Computed values

- VRh8Ga2 (C2/m): r²SCAN volume-normalised absorption cross-section of a small spherical particle in water over 400–700 nm 8.1 μm²/μm³, volume-normalised absorption cross-section of a small spherical particle in water over 700–1350 nm 2.2 μm²/μm³
- Y2RhAu (P4/mmm): r²SCAN volume-normalised absorption cross-section of a small spherical particle in water over 400–700 nm 27 μm²/μm³, volume-normalised absorption cross-section of a small spherical particle in water over 700–1350 nm 7.0 μm²/μm³
- Ag6Zn6Sn (Immm): r²SCAN volume-normalised absorption cross-section of a small spherical particle in water over 400–700 nm 9.4 μm²/μm³, volume-normalised absorption cross-section of a small spherical particle in water over 700–1350 nm 2.6 μm²/μm³
- Sr2Ni4ZnAs3 (P-4m2): r²SCAN volume-normalised absorption cross-section of a small spherical particle in water over 400–700 nm 29 μm²/μm³, volume-normalised absorption cross-section of a small spherical particle in water over 700–1350 nm 7.0 μm²/μm³
- SrMgAu (P4/nmm): r²SCAN volume-normalised absorption cross-section of a small spherical particle in water over 400–700 nm 34 μm²/μm³, volume-normalised absorption cross-section of a small spherical particle in water over 700–1350 nm 5.8 μm²/μm³
- Pd8Bi2Se (C2/m): r²SCAN volume-normalised absorption cross-section of a small spherical particle in water over 400–700 nm 16 μm²/μm³, volume-normalised absorption cross-section of a small spherical particle in water over 700–1350 nm 5.0 μm²/μm³
- MgTaCoIr (F-43m): r²SCAN volume-normalised absorption cross-section of a small spherical particle in water over 400–700 nm 8.1 μm²/μm³, volume-normalised absorption cross-section of a small spherical particle in water over 700–1350 nm 4.4 μm²/μm³
- Lu7Pd2Te2 (Imm2): r²SCAN volume-normalised absorption cross-section of a small spherical particle in water over 400–700 nm 22 μm²/μm³, volume-normalised absorption cross-section of a small spherical particle in water over 700–1350 nm 6.5 μm²/μm³